First-principles data

| compound | space group | system | method | remark | result | expt. |
|---|---|---|---|---|---|---|
| Al7Cu | P2/m, No. 10 | neutral Al vacancy (VAl) (site 1 of 5), 32-atom cell | LDA | - | N(E) within ~0.4 eV of EF 0.375 states/eV per atom | - |
| Ge7Si5 | R3, No. 146 | - | MACE-MPA-0 (machine-learned potential) | - | ΔEf 0.02 eV/atom | - |
| W3ReS6Se2 | P3m1, No. 156 | - | PBE+D3(BJ) | - | spin polarisation near the Fermi level 17.77 %; largest on-site spin moment 0.290 μ_B | - |
| NbTiC | P3m1, No. 156 | (11-20) surface, 7.6 Å film | PBE | doubtful: it includes the strain energy of another functional's geometry | specific surface energy 2.72 J m⁻² | - |
| β-lead monoxide | Pbcm, No. 57 | In at the Pb position (InPb), 1 in 16 | r2SCAN+rVV10 | doubtful | calculated widest gap in the density of states around EF 0.964 eV | undoped PbO (orthorhombic, Pbcm): band gap = 2.7 eV (indirect) |
| TiFe | - | (110) film, about 8 Å thick, with Os for the outermost Fe | LDA | - | E_vac − EF 5.10 eV | - |
| CdP4 (cadmium tetraphosphide) | P2_1/c, No. 14 | (010) surface, 10.2 Å film | revPBE+D3(BJ) | doubtful: the cells may differ in a second way, such as a distortion that only some of them made, so their differences needn't come from the stated change | CBM depth below vacuum 4.25 eV | - |
| SnSi4C5 | R3m | neutral Si vacancy (site 1 of 4), 30-atom cell | PBE+D3 | - | net spin magnetisation per cell 0.002 μ_B; largest on-site spin moment 0.001 μ_B | - |